DFT results

* MgZrBi [P4/nmm]: r2SCAN enthalpy of formation -0.2 eV/atom
* Sr5Tl3 [I4/mcm]: r²SCAN+rVV10 enthalpy of formation -0.4 eV/atom
* VMnCoGa [P-43m]: r2SCAN enthalpy of formation -0.3 eV/atom
* K2Li2SnTe4 [Ibam]: r²SCAN+rVV10 enthalpy of formation -0.9 eV/atom
* tetragonal Sr2FeReO6: r2SCAN enthalpy of formation -2.4 eV/atom
* Zr5Sn3S [P63/mcm]: r2SCAN enthalpy of formation -1.0 eV/atom
* Zr4CN [Imma]: r2SCAN enthalpy of formation -1.0 eV/atom
* TiGaAl2 [I4/mmm]: r2SCAN enthalpy of formation -0.4 eV/atom
* Mg3Ir2In2 [P63/mmc]: r2SCAN enthalpy of formation -0.4 eV/atom
* ScGe2 [Cmcm]: r2SCAN enthalpy of formation -0.6 eV/atom
* SrGa2Te4 [Cccm]: r²SCAN+rVV10 enthalpy of formation -0.9 eV/atom
* Ca4Al2Si2O11 [C2]: r²SCAN+rVV10 enthalpy of formation -3.4 eV/atom
* Co16Ru47Cu [Cm]: r2SCAN enthalpy of formation 0.1 eV/atom
* CuZn2GaTe4 [I-42m]: r²SCAN+rVV10 enthalpy of formation -0.4 eV/atom
* PdPt4 [I4/m]: r2SCAN enthalpy of formation 0.0 eV/atom
* CrAg20Au15 [Pmm2]: r2SCAN enthalpy of formation -0.1 eV/atom